Calculated properties

Compound & Case & Method & Remark & Segregation energy from an interstitial site in bulk Ta (negative if bound) [eV] \\
\hline
bcc Ta Σ3 (111)[1$\bar{1}$0] symmetric tilt grain boundary containing O solute & substituting on the most compressed Ta site, one solute atom per 0.76 nm² & r²SCAN & this method missed its lab check; the solute relaxes over 1 Å off that site & -0.02 \\